substrate-free ZrO<sub>2</sub> film 5 cation layers thick, cut parallel to the (210) plane of the antipolar Pbca crystal, indices in the a, b, c = 10.1, 5.3, 5.1 Å setting, adsorbate-free by r2SCAN+rVV10 (remark: not checked against measurements) -> spacing between cation layers 1 and 2 (counted from the face with the higher vacuum level) 1.862 Å, spacing between cation layers 2 and 3 (counted from the face with the higher vacuum level) 1.624 Å, spacing between cation layers 3 and 4 (counted from the face with the higher vacuum level) 2.189 Å, spacing between cation layers 4 and 5 (counted from the face with the higher vacuum level) 1.321 Å
freestanding (100)-oriented Hf<sub>0.5</sub>Zr<sub>0.5</sub>O<sub>2</sub> thin film 6 cation layers thick, cut from the ferroelectric orthorhombic Pca2_1 phase, c is the polar axis, cation planes alternate between Hf and Zr, 1×2 surface unit cell, nothing adsorbed by r2SCAN+rVV10 (remark: not checked against measurements) -> spacing between cation layers 1 and 2 (counted from the polarization's positive face) 2.652 Å, spacing between cation layers 2 and 3 (counted from the polarization's positive face) 2.645 Å, spacing between cation layers 3 and 4 (counted from the polarization's positive face) 2.638 Å, spacing between cation layers 4 and 5 (counted from the polarization's positive face) 2.646 Å, spacing between cation layers 5 and 6 (counted from the polarization's positive face) 2.664 Å
5-cation-layer free-standing R3 HfO<sub>2</sub>(111) slab, indexed on a 5.1 × 5.1 × 5.1 Å cell, with 2 H2O taken up on each face per 44 Å² cell, faces named by its polarization as cut by r2SCAN+rVV10 (remark: not checked against measurements; the film left that phase as it relaxed, and what it became depends on the search) -> spacing between cation layers 1 and 2 (counted from the polarization's positive face) 3.119 Å, spacing between cation layers 2 and 3 (counted from the polarization's positive face) 3.111 Å, spacing between cation layers 3 and 4 (counted from the polarization's positive face) 3.111 Å, spacing between cation layers 4 and 5 (counted from the polarization's positive face) 3.118 Å